Simulation summary

Calculations on the aqueous equilibrium [Sr(H2O)9]²⁺ + NH3 ⇌ [Sr(NH3)(H2O)8]²⁺ + H2O with PBE0-D3(BJ)/SMD//B3LYP-D4 with no outer waters (remark: the same calculation in ωB97M-V/SMD missed its lab check; the method's mean absolute error on like measurements is 8.8 log units) yield a log10 of the binding constant at 25 °C of -0.6.

Calculations on [Zn(C₂H₃O₂)(H₂O)₅]⁺(aq) + C₂H₃O₂⁻(aq) ⇌ [Zn(C₂H₃O₂)₂(H₂O)₄](aq) + H₂O (ligand, in any protonation state: acetate) with LC-ωPBE-D3(BJ)/SMD//B3LYP-D4 with no outer waters (remark: the same calculation in ωB97M-V/SMD missed its lab check; the method's mean absolute error on like measurements is 8.8 log units) yield a log10 of the binding constant at 25 °C of 5.0.

Calculations on the aqueous equilibrium [In(H2O)6]³⁺ + Cl⁻ ⇌ [InCl(H2O)5]²⁺ + H2O with r²SCAN-D4/SMD//B3LYP-D4 with no outer waters (remark: the same calculation in ωB97M-V/SMD missed its lab check; the method's mean absolute error on like measurements is 8.8 log units) yield a log10 of the binding constant at 25 °C of 14.7.

Calculations on the aqueous equilibrium [VO(H2O)5]²⁺ + NH3 ⇌ [VO(NH3)(H2O)4]²⁺ + H2O with PBE0-D3(BJ)/SMD//B3LYP-D4 with no outer waters (remark: the same calculation in ωB97M-V/SMD missed its lab check; the method's mean absolute error on like measurements is 8.8 log units) yield a log10 of the binding constant at 25 °C of 7.3.

Calculations on the reaction of [In(H₂O)₆]³⁺ with C₃H₃N₂⁻ in water to give [In(C₃H₄N₂)(OH)(H₂O)₄]²⁺ and H₂O (ligand, in any protonation state: pyrazole) with PBE0-D3(BJ)/SMD//B3LYP-D4 with 12 explicit outer waters (remark: the same calculation in ωB97M-V/SMD missed its lab check; the method's mean absolute error on like measurements is 2.2 log units; a structure keeps a stray imaginary mode) yield a log10 of the binding constant at 25 °C of 12.9.

Calculations on the reaction [Cu(C₂H₃N₃)(H₂O)₅]²⁺ + C₂H₃N₃ ⇌ [Cu(C₂H₃N₃)₂(H₂O)₃]²⁺ + 2 H₂O in aqueous solution (ligand, in any protonation state: 1,2,4-triazole) with ωB97M-V/SMD//B3LYP-D4 with 12 explicit outer waters (remark: this method missed its lab check; the method's mean absolute error on like measurements is 1.8 log units) yield a log10 of the binding constant at 25 °C of 4.6 and a standard Gibbs energy of reaction at 25 °C of -26.1 kJ/mol.

Calculations on [Co(H₂O)₆]3+ + C₂H₈N₂ = [Co(C₂H₈N₂)(H₂O)₄]3+ + 2 H₂O (aqueous) (ligand, in any protonation state: ethylenediamine) with PBE0-D3(BJ)/SMD//B3LYP-D4 with 12 explicit outer waters (remark: the same calculation in ωB97M-V/SMD missed its lab check; the method's mean absolute error on like measurements is 2.2 log units; a structure keeps a stray imaginary mode) yield a log10 of the binding constant at 25 °C of 23.4.

Calculations on the reaction [Zn(C₃H₄N₂)(H₂O)₅]²⁺ + C₃H₄N₂ ⇌ [Zn(C₃H₄N₂)₂(H₂O)₄]²⁺ + H₂O in aqueous solution (ligand, in any protonation state: pyrazole) with LC-ωPBE-D3(BJ)/SMD//B3LYP-D4 with no outer waters (remark: the same calculation in ωB97M-V/SMD missed its lab check; the method's mean absolute error on like measurements is 8.8 log units) yield a log10 of the binding constant at 25 °C of 2.5.

With DLPNO-CCSD(T)/CBS//B3LYP-D4 plus ωB97M-V/SMD solvation with no outer waters, we obtain for [Au(H₂O)₂]⁺(aq) + C₃H₃N₂⁻(aq) ⇌ [Au(C₃H₄N₂)(OH)](aq) + H₂O (ligand, in any protonation state: pyrazole) (remark: the same calculation in ωB97M-V/SMD missed its lab check; the method's mean absolute error on like measurements is 9.5 log units) a log10 of the binding constant at 25 °C of 28.5.

With ωB97M-V/SMD//B3LYP-D4 with no outer waters, we obtain for the aqueous equilibrium [Fe(NH2OH)2(H2O)4]³⁺ + NH2OH ⇌ [Fe(NH2OH)3(H2O)3]³⁺ + H2O (ligand, in any protonation state: hydroxylamine) (remark: this method missed its lab check; the method's mean absolute error on like measurements is 8.1 log units) a log10 of the binding constant at 25 °C of 5.7 and a standard Gibbs energy of reaction at 25 °C of -32.6 kJ/mol.

Calculations on ligand substitution in water (C₇H₃NO₄²⁻ + [Fe(H₂O)₆]³⁺ ⇌ [Fe(C₇H₃NO₄)(H₂O)₃]⁺ + 3 H₂O) (ligand, in any protonation state: dipicolinate) with PBE0-D3(BJ)/SMD//B3LYP-D4 with no outer waters (remark: the same calculation in ωB97M-V/SMD missed its lab check; the method's mean absolute error on like measurements is 8.8 log units) yield a log10 of the binding constant at 25 °C of 34.7.

Calculations on the reaction of [Cd(H₂O)₇]²⁺ with C₆H₄N₃⁻ in water to give [Cd(C₆H₄N₃)(H₂O)₅]⁺ and 2 H₂O (ligand, in any protonation state: benzotriazole) with PBE0-D3(BJ)/SMD//B3LYP-D4 with 12 explicit outer waters (remark: the same calculation in ωB97M-V/SMD missed its lab check; the method's mean absolute error on like measurements is 2.2 log units) yield a log10 of the binding constant at 25 °C of 5.3.

With ωB97M-V/SMD//B3LYP-D4 with 12 explicit outer waters, we obtain for the formation of [Ru(NO₃)₂(H₂O)₄]⁺ from [Ru(NO₃)(H₂O)₅]²⁺ and NO₃⁻ with release of H₂O in aqueous solution (ligand, in any protonation state: nitrate) (remark: this method missed its lab check; the method's mean absolute error on like measurements is 1.8 log units) a log10 of the binding constant at 25 °C of -2.3 and a standard Gibbs energy of reaction at 25 °C of 13.0 kJ/mol.

With r²SCAN-D4/SMD//B3LYP-D4 with 12 explicit outer waters, we obtain for the aqueous equilibrium [MnF3(H2O)3]⁻ + F⁻ ⇌ [MnF4(H2O)2]²⁻ + H2O (remark: the same calculation in ωB97M-V/SMD missed its lab check; the method's mean absolute error on like measurements is 1.9 log units) a log10 of the binding constant at 25 °C of -1.8.

Calculations on the reaction [Cr(H₂O)₆]³⁺ + C₃H₄N₂ ⇌ [Cr(C₃H₄N₂)(H₂O)₅]³⁺ + H₂O in aqueous solution (ligand, in any protonation state: imidazole) with PBE0-D3(BJ)/SMD//B3LYP-D4 with 12 explicit outer waters (remark: the same calculation in ωB97M-V/SMD missed its lab check; the method's mean absolute error on like measurements is 2.2 log units) yield a log10 of the binding constant at 25 °C of 5.3.

With DLPNO-CCSD(T)/CBS//B3LYP-D4 plus ωB97M-V/SMD solvation with no outer waters, we obtain for the aqueous complexation equilibrium Cu(H₂O)₄⁺ + C₇H₆N₂ = Cu(C₇H₆N₂)(H₂O)₂⁺ + 2 H₂O (ligand, in any protonation state: benzimidazole) (remark: the same calculation in ωB97M-V/SMD missed its lab check; the method's mean absolute error on like measurements is 9.5 log units) a log10 of the binding constant at 25 °C of 9.8.

Calculations on the formation of [Ru(C₂H₂N₃)(H₂O)₅]⁺ from [Ru(H₂O)₆]²⁺ and C₂H₂N₃⁻ with release of H₂O in aqueous solution (ligand, in any protonation state: 1,2,4-triazole) with ωB97M-V/SMD//B3LYP-D4 with 12 explicit outer waters plus a DLPNO-CCSD(T) correction found without them (remark: the same calculation in ωB97M-V/SMD missed its lab check; the method's mean absolute error on like measurements is 2.3 log units; a structure keeps a stray imaginary mode) yield a log10 of the binding constant at 25 °C of 12.8.

Calculations on the reaction [Fe(H₂O)₆]²⁺ + C₂H₈N₂ ⇌ [Fe(C₂H₈N₂)(H₂O)₄]²⁺ + 2 H₂O in aqueous solution (ligand, in any protonation state: ethylenediamine) with r²SCAN-D4/SMD//B3LYP-D4 with no outer waters (remark: the same calculation in ωB97M-V/SMD missed its lab check; the method's mean absolute error on like measurements is 8.8 log units) yield a log10 of the binding constant at 25 °C of 10.5.

With r²SCAN-D4/SMD//B3LYP-D4 with no outer waters, we obtain for the reaction of [Al(H₂O)₆]³⁺ with HO₂⁻ in water to give [Al(HO₂)(H₂O)₅]²⁺ and H₂O (ligand, in any protonation state: peroxide) (remark: the same calculation in ωB97M-V/SMD missed its lab check; the method's mean absolute error on like measurements is 8.8 log units) a log10 of the binding constant at 25 °C of 19.2.

Calculations on the aqueous equilibrium [TaF6]⁻ + F⁻ ⇌ [TaF7]²⁻ with PBE0-D3(BJ)/SMD//B3LYP-D4 with no outer waters (remark: the same calculation in ωB97M-V/SMD missed its lab check; the method's mean absolute error on like measurements is 8.8 log units) yield a log10 of the binding constant at 25 °C of 7.3.

Calculations on the reaction [Sn(H₂O)₅]²⁺ + C₃H₄N₂ ⇌ [Sn(C₃H₄N₂)(H₂O)₃]²⁺ + 2 H₂O in aqueous solution (ligand, in any protonation state: imidazole) with PBE0-D3(BJ)/SMD//B3LYP-D4 with 12 explicit outer waters (remark: the same calculation in ωB97M-V/SMD missed its lab check; the method's mean absolute error on like measurements is 2.2 log units) yield a log10 of the binding constant at 25 °C of 0.5.

Calculations on the aqueous equilibrium [TiF6]²⁻ + F⁻ ⇌ [TiF7]³⁻ with PBE0-D3(BJ)/SMD//B3LYP-D4 with 12 explicit outer waters (remark: the same calculation in ωB97M-V/SMD missed its lab check; the method's mean absolute error on like measurements is 2.2 log units; a species often fell apart among outer waters) yield a log10 of the binding constant at 25 °C of -17.1.

Calculations on the reaction of [Al(H₂O)₆]³⁺ with H₂NSO₃⁻ in water to give [Al(H₂NSO₃)(H₂O)₅]²⁺ and H₂O (ligand, in any protonation state: sulfamate) with ωB97M-V/SMD//B3LYP-D4 with 12 explicit outer waters (remark: this method missed its lab check; the method's mean absolute error on like measurements is 1.8 log units) yield a log10 of the binding constant at 25 °C of -1.7 and a standard Gibbs energy of reaction at 25 °C of 9.7 kJ/mol.

With ωB97M-V/C-PCM//B3LYP-D4 with no outer waters, we obtain for the aqueous equilibrium [Ni(H2O)6]²⁺ + C10H12N2O8⁴⁻ ⇌ [Ni(C10H12N2O8)(H2O)]²⁻ + 5 H2O (ligand, in any protonation state: ethylenediaminetetraacetate) (remark: the same calculation in ωB97M-V/SMD missed its lab check; a species may have a lower form) a log10 of the binding constant at 25 °C of 57.7.